DFT results

MgTi<sub>4</sub> [No. 71] by r²SCAN -> density of states at the Fermi level 0.76 per eV per atom
TlBa<sub>2</sub>Cu<sub>2</sub>AmO<sub>7</sub> [No. 25] by r2SCAN+U -> density of states at the Fermi level 0.11 per eV per atom
ScAg<sub>5</sub>Zn<sub>6</sub> [No. 71] by r²SCAN -> density of states at the Fermi level 0.33 per eV per atom
ZrPt2Cu2 [C2/m] by r²SCAN -> density of states at the Fermi level 0.46 per eV per atom
BaSr<sub>3</sub>Ir [No. 31] by r2SCAN+rVV10 -> density of states at the Fermi level 0.65 per eV per atom
U<sub>3</sub>Ir<sub>3</sub>Sb<sub>4</sub> [No. 220] by r²SCAN -> density of states at the Fermi level 0.85 per eV per atom
MgIr<sub>2</sub>In<sub>2</sub> [No. 71] by r²SCAN -> density of states at the Fermi level 0.32 per eV per atom
CoTi<sub>2</sub>S<sub>4</sub> [No. 12] by r²SCAN -> density of states at the Fermi level 0.38 per eV per atom
La4SnGeTe2 [P2/m] by r2SCAN+rVV10 -> density of states at the Fermi level 0.12 per eV per atom
Pd<sub>5</sub>CdSe [No. 123] by r²SCAN -> density of states at the Fermi level 0.34 per eV per atom
Mg<sub>3</sub>Rh<sub>3</sub>Ga [No. 65] by r²SCAN -> density of states at the Fermi level 0.28 per eV per atom
Mg<sub>2</sub>NbIr<sub>2</sub> [No. 65] by r²SCAN -> density of states at the Fermi level 0.53 per eV per atom
GaHf6N3 [P21/m] by r²SCAN -> density of states at the Fermi level 0.44 per eV per atom
NbNi9Si2 [P4/mmm] by r²SCAN -> density of states at the Fermi level 0.33 per eV per atom
SrZnAl<sub>2</sub> [No. 63] by r²SCAN -> density of states at the Fermi level 0.30 per eV per atom
CaAu<sub>2</sub>GaSn [No. 129] by r²SCAN -> density of states at the Fermi level 0.40 per eV per atom